1. BaAgAu₄ in F4̄3m, no. 216: DFT (r2SCAN) interband ε2 (3 eV) 8.2, interband ε2 (5 eV) 4.1
2. Sc₅AuIn₄ in P4/mmm, no. 123: DFT (r2SCAN) electrons per atom (filled shells, In 5p) 2.5, band centre from the Fermi level (filled shells, In 5p) -2.55 eV